DFT results

transition-state theory with Eckart tunneling on ωB97M-V//ωB97X-D3(BJ) gives the protonolysis reaction Hf(CH3O)I3(g) + CH3OH(g) → Hf(CH3O)2I2(g) + HI(g) (remark: this method missed its lab check on rates) a base-10 logarithm of the high-pressure-limit probability of reaction per collision at 100 °C of -5.6, a base-10 logarithm of the high-pressure-limit probability of reaction per collision at 200 °C of -5.5, a base-10 logarithm of the high-pressure-limit probability of reaction per collision at 300 °C of -5.4 and a base-10 logarithm of the high-pressure-limit probability of reaction per collision at 400 °C of -5.2. transition-state theory with Eckart tunneling on ωB97M-V//ωB97X-D3(BJ) predicts that the gas-phase protolysis WH2Cp2 + PH3 → WH2(PH2)Cp + CpH (remark: this method missed its lab check on rates) has a base-10 logarithm of the high-pressure-limit probability of reaction per collision at 100 °C of -31.4, a base-10 logarithm of the high-pressure-limit probability of reaction per collision at 200 °C of -25.6, a base-10 logarithm of the high-pressure-limit probability of reaction per collision at 300 °C of -21.9 and a base-10 logarithm of the high-pressure-limit probability of reaction per collision at 400 °C of -19.2. transition-state theory with Eckart tunneling on ωB97M-V//ωB97X-D3(BJ) gives the exchange reaction WOCl4(g) + GeH4(g) → WH(O)Cl3(g) + GeH3Cl(g) (remark: not checked against measurements; part of the path wasn't followed, so the barrier may be higher) a base-10 logarithm of the high-pressure-limit probability of reaction per collision at 100 °C of -16.9, a base-10 logarithm of the high-pressure-limit probability of reaction per collision at 200 °C of -14.2, a base-10 logarithm of the high-pressure-limit probability of reaction per collision at 300 °C of -12.3 and a base-10 logarithm of the high-pressure-limit probability of reaction per collision at 400 °C of -11.0. transition-state theory with Eckart tunneling on ωB97M-V//ωB97X-D3(BJ) gives the gas-phase reaction Hf(N(CH3)2)3Cp + cyclo[CH2SiH2CH2SiH2] → Hf(CH2SiH2CH2SiH2(cyclo[CHCHCHCHCH]))(N(CH3)2)3 (second reactant: a molecular model of a carbosilane ring of two Si; surface modeled: a low-k organosilicate) (remark: not checked against measurements; another of the model's groups binds in the highest saddle, which may lie too low) a base-10 logarithm of the high-pressure-limit probability of reaction per collision at 100 °C of -34.3, a base-10 logarithm of the high-pressure-limit probability of reaction per collision at 200 °C of -28.4, a base-10 logarithm of the high-pressure-limit probability of reaction per collision at 300 °C of -24.5 and a base-10 logarithm of the high-pressure-limit probability of reaction per collision at 400 °C of -21.8. transition-state theory with Eckart tunneling on ωB97M-V//ωB97X-D3(BJ) predicts that the exchange reaction PtF6(g) + Ga(CH3)3(g) → Pt(CH3)F5(g) + Ga(CH3)2F(g) (remark: not checked against measurements; in ωB97M-V at 300 °C it's limited by collisions, so only an upper bound; a far lower saddle may exist; overstated, as the saddle lies below the reactants; strong spin-orbit coupling is left out) has a base-10 logarithm of the high-pressure-limit probability of reaction per collision at 100 °C of 0.0, a base-10 logarithm of the high-pressure-limit probability of reaction per collision at 200 °C of 0.0, a base-10 logarithm of the high-pressure-limit probability of reaction per collision at 300 °C of 0.0 and a base-10 logarithm of the high-pressure-limit probability of reaction per collision at 400 °C of 0.0. transition-state theory with Eckart tunneling on ωB97M-V//ωB97X-D3(BJ) gives the gas-phase abstraction Ga(CH3)3 + NH2 → Ga(CH2)(CH3)2 + NH3 a base-10 logarithm of the high-pressure-limit probability of reaction per collision at 100 °C of -6.6, a base-10 logarithm of the high-pressure-limit probability of reaction per collision at 200 °C of -6.1, a base-10 logarithm of the high-pressure-limit probability of reaction per collision at 300 °C of -5.8 and a base-10 logarithm of the high-pressure-limit probability of reaction per collision at 400 °C of -5.5. transition-state theory with Eckart tunneling on ωB97M-V//ωB97X-D3(BJ) gives the exchange reaction InHF2(g) + SiH4(g) → InH2F(g) + SiH3F(g) (remark: not checked against measurements; overstated, as the saddle lies below the reactants) a base-10 logarithm of the high-pressure-limit probability of reaction per collision at 100 °C of -4.3, a base-10 logarithm of the high-pressure-limit probability of reaction per collision at 200 °C of -4.2, a base-10 logarithm of the high-pressure-limit probability of reaction per collision at 300 °C of -4.1 and a base-10 logarithm of the high-pressure-limit probability of reaction per collision at 400 °C of -4.0. transition-state theory with Eckart tunneling on ωB97M-V//ωB97X-D3(BJ) predicts that the insertion channel of the gas-phase GeH2 + Si(CH3)4 reaction leading to CH3GeH2Si(CH3)2CH3 (remark: this method missed its lab check on rates; may be far slower at low pressure) has a base-10 logarithm of the high-pressure-limit probability of reaction per collision at 100 °C of -15.1, a base-10 logarithm of the high-pressure-limit probability of reaction per collision at 200 °C of -12.9, a base-10 logarithm of the high-pressure-limit probability of reaction per collision at 300 °C of -11.4 and a base-10 logarithm of the high-pressure-limit probability of reaction per collision at 400 °C of -10.4.